r2SCAN run on white tin (tin) finished: ratio of the second-greatest to the greatest of the three principal plasma energies = 1, share of sunlight that a flat surface absorbs = 17 %, transmittance of daylight through a film 200 nm thick = 0.00 %, plasmonic quality −ε1/ε2 at 555 nm = 1.76, reflectance at 555 nm = 85 %, contrast of the reflectance between polarisations at 555 nm = 7 points
r2SCAN run on Y2Fe2Ni15 (space group R-3m) finished: ratio of the second-greatest to the greatest of the three principal plasma energies = 0.98, share of sunlight that a flat surface absorbs = 34 %, transmittance of daylight through a film 10 nm thick = 19 %, plasmonic quality −ε1/ε2 at 633 nm = 0.19, reflectance at 633 nm = 60 %, contrast of the reflectance between polarisations at 633 nm = 1 points
r2SCAN run on Rh2YZn3 (space group P6/mmm) finished: ratio of the second-greatest to the greatest of the three principal plasma energies = 0.69, share of sunlight that a flat surface absorbs = 39 %, transmittance of daylight through a film 10 nm thick = 29 %, plasmonic quality −ε1/ε2 at 633 nm = 0.16, reflectance at 633 nm = 60 %, contrast of the reflectance between polarisations at 633 nm = 20 points
r2SCAN run on Ge3Y4 (space group I-43d) (remark: only rough, in a semimetal) finished: ratio of the second-greatest to the greatest of the three principal plasma energies = 1
r2SCAN run on GeLaPtSi (space group Cmcm) finished: ratio of the second-greatest to the greatest of the three principal plasma energies = 0.91, share of sunlight that a flat surface absorbs = 46 %, transmittance of daylight through a film 10 nm thick = 28 %, plasmonic quality −ε1/ε2 at 633 nm = 0.00, reflectance at 633 nm = 48 %, contrast of the reflectance between polarisations at 633 nm = 6 points
r2SCAN run on YCuSn2 (space group P4/nmm) finished: ratio of the second-greatest to the greatest of the three principal plasma energies = 1, share of sunlight that a flat surface absorbs = 34 %, transmittance of daylight through a film 200 nm thick = 0.00 %, plasmonic quality −ε1/ε2 at 555 nm = 0.17, reflectance at 555 nm = 46 %, contrast of the reflectance between polarisations at 555 nm = 5 points
r2SCAN run on AlCo6Mn5 (space group Cmmm) finished: ratio of the second-greatest to the greatest of the three principal plasma energies = 0.88, share of sunlight that a flat surface absorbs = 45 %, transmittance of daylight through a film 10 nm thick = 20 %, plasmonic quality −ε1/ε2 at 633 nm = 0.00, reflectance at 633 nm = 45 %, contrast of the reflectance between polarisations at 633 nm = 1 points
r2SCAN run on S6Ta3Te2W (space group Imm2) finished: ratio of the second-greatest to the greatest of the three principal plasma energies = 0.85, share of sunlight that a flat surface absorbs = 67 %, transmittance of daylight through a film 10 nm thick = 49 %, plasmonic quality −ε1/ε2 at 633 nm = 0.00, reflectance at 633 nm = 29 %, contrast of the reflectance between polarisations at 633 nm = 9 points